Simulation summary

A two-dimensional (2D) nanosheet of indium monotelluride (P-6m2) (number of layers: 2) was studied in LDA (remark: doubtful), where its CBM depth below vacuum equals 4.34 eV.

a (0001)-oriented α-quartz silica surface (t$_{film}$ = 9.1 Å) was studied in HSE06@PBE, where its calculated energy band gap equals 5.64 eV. In experiments on bulk SiO2 (quartz, P3121), the band gap is 9.0 eV (approximate).